Calculations on L21 Ru<sub>2</sub>FeSi with DFT-PBEsol yield a magnetic moment of 0.93 μ_B/atom.
Calculations on orthorhombic SmTmO<sub>3</sub> [Pnma] with r2SCAN+rVV10 (remark: 4f moments left out) yield a magnetic moment of 0.00 μ_B/atom.
Calculations on CsCa(CO3)F [P-62m] with DFT-r2SCAN yield a magnetic moment of 0.00 μ_B/atom.
Calculations on rhombohedral AgTi<sub>3</sub>Se<sub>6</sub> [R-3] with DFT-r2SCAN yield a magnetic moment of 0.00 μ_B/atom.
Calculations on orthorhombic Y<sub>3</sub>AuO [Cmcm] with r2SCAN+rVV10 yield a magnetic moment of 0.00 μ_B/atom.
Calculations on Sr2Pt2Cu [Immm] with DFT-r2SCAN yield a magnetic moment of 0.00 μ_B/atom.
With HSE06+D3, we obtain for trigonal Bi<sub>2</sub>Te [P-3m1] a magnetic moment of 0.00 μ_B/atom.
With DFT-r2SCAN, we obtain for rhombohedral Sc<sub>2</sub>In<sub>2</sub>S [R-3m] a magnetic moment of 0.00 μ_B/atom.
With r2SCAN+rVV10, we obtain for monoclinic K<sub>3</sub>TiSe<sub>3</sub> [P2<sub>1</sub>/c] (remark: the magnetic order is undecided) a magnetic moment of 0.00 μ_B/atom.
Calculations on orthorhombic Li<sub>2</sub>Cd<sub>5</sub>O<sub>5</sub> [Amm2] with DFT-r2SCAN yield a magnetic moment of 0.00 μ_B/atom.
Calculations on orthorhombic SnWO<sub>4</sub> [Pna2<sub>1</sub>] with DFT-r2SCAN yield a magnetic moment of 0.00 μ_B/atom.
Calculations on LuCuO2 [R-3m] with DFT-r2SCAN yield a magnetic moment of 0.00 μ_B/atom.